Computed values

We ran r2SCAN+rVV10//rev-vdW-DF2 on *NH₃ + *F → *NH₂ + *HF on Rh(100) (remark: not checked against measurements) and found that its ΔEr (each adsorbed species calculated separately) is 0.40 eV. We ran DD-PBE0 on HSE06 geometries on Al on C's site next to Mg on C's site in C [Fd-3m] (charge 0, spin 1/2, about Cs symmetry, nucleus: Al with 6 C at 1.88 to 2.26 Å and 1 Mg at 2.16 Å, part of the defect, 1.93 Å from the atom with the most spin) (remark: the isotropic part lacks core polarization) and found that its isotropic ²⁷Al HFCC is -63.2 MHz and its ²⁷Al dipolar hyperfine coupling b (A∥ = a_iso + 2b) is 8.10 MHz. When the gas-phase protonolysis SiH₃N(CH₃)₂ + H₂O₂ → SiH₂(N(CH₃)₂)(OOH) + H₂ is calculated with transition-state theory with Eckart tunneling on CCSD(T)//ωB97X-D3(BJ) (remark: the same calculation in ωB97M-V missed its lab check on rates), the log10 k at 100 °C (high-pressure limit, k in cm³ molecule⁻¹ s⁻¹) is -33.4, the log10 k at 200 °C (high-pressure limit, k in cm³ molecule⁻¹ s⁻¹) is -29.4, the log10 k at 300 °C (high-pressure limit, k in cm³ molecule⁻¹ s⁻¹) is -26.8 and the log10 k at 400 °C (high-pressure limit, k in cm³ molecule⁻¹ s⁻¹) is -24.9. When an N atom (bonded to 4 Ga at 1.92 to 2.00 Å; 2.0 Å from the defect's centre; 1.5 Å into the GaN from the interface at the Ga face (0001) of GaN) at a Ga dangling bond (backed by three N) (charge 0; spin moment 1 μB; 0.8 Å into the GaN from the interface at the Ga face (0001) of GaN) in a stack of Al₂SiO₅-covered GaN(0001) is calculated with PBEsol ΔSCF on HSE06 geometries (remark: atoms' shifts narrowly missed their lab check; one small model of the interface), the N 1s chemical shift due to initial-state effects, relative to the same atom in the defect-free system is 0.18 eV and the N 1s chemical shift due to final-state effects, relative to the same atom in the defect-free system is -0.16 eV.